First-principles data

According to r²SCAN+rVV10, a shorted capacitor of wurtzite Al0.67Sc0.33N (0001) between Pt(111) electrodes (8 cation planes thick, ordered alloy with zigzag chains of the rarer cation, fcc Pt strained to fit the film, abrupt single-domain model, with W in place of the metal of the electrode's first plane at its top interface, polarized toward the top interface, at the interface that the polarization points away from) (remark: not checked against measurements; an electrode reconstructed) has an Al(film)–Pt(electrode) contacts per unit interface area of 21.7 per nm², a smallest interatomic separation between film-side Al and electrode-side Pt of 3.01 angstrom and a mean contact distance between the film's aluminum and the electrode's platinum atoms of 3.04 angstrom.